r2SCAN+rVV10 predicts that Na3TaSe3S [R3m] has a calculated least direct gap of 3.27 eV and a calculated band gap with spin-orbit coupling of 3.05 eV.
HSE06 gives AsCl$_{11}$ [P$\bar{1}$] a calculated least direct gap of 2.54 eV and a calculated band gap with spin-orbit coupling of 2.46 eV.
HSE06 gives Cs$_{2}$Cu$_{2}$Te$_{3}$ [P$\bar{1}$] a calculated least direct gap of 1.31 eV, a calculated band gap with spin-orbit coupling of 0.94 eV and a calculated least direct gap with spin-orbit coupling of 1.19 eV.
HSE06 predicts that LaCrWO6 [P-31c] has a calculated least direct gap of 3.78 eV and a calculated band gap with spin-orbit coupling of 3.59 eV.